Calculated properties

| crystal | case | functional | remark | result |
|---|---|---|---|---|
| a free-standing (001) film of 6 cation layers cut from tetragonal (P42/nmc) ZrO2 | indexed on a 3.6 × 3.6 × 5.2 Å cell, with 1 HCl taken up on each face per 26 Å² cell | HSE06 on r2SCAN+rVV10 geometries | not checked against measurements; the film left that phase as it relaxed, and what it became depends on the search; the bare film is only metastable | reaction energy per HCl taken up by the bare film (negative if exothermic) -1.670 eV |
| free-standing (101) slab of polar orthorhombic (Pca21) Hf0.5Zr0.5O2 with 8 cation layers | Ps along c, interleaved Hf and Zr atomic layers, each surface carrying 4 H2O and the positive one donating 1 H⁺ to the negative one, counts per 37 Å² cell | r2SCAN on r2SCAN+rVV10 geometries | not checked against measurements; the bare film is only metastable | total adsorption energy E_ads of H2O per cell, referenced to the clean film (negative = exothermic) -11.199 eV |
| freestanding (111)-oriented nonpolar Pbcn HfO2 thin film with a thickness of 5 cation layers | hkl in the 4.9 × 5.7 × 5.2 Å cell setting, 4 H2O/48 Å² adsorbed on each face | LDA on r2SCAN+rVV10 geometries | the same calculation in r2SCAN+rVV10 missed its lab check; the bare film is only metastable | reaction energy per H2O taken up by the bare film (negative if exothermic) -1.718 eV |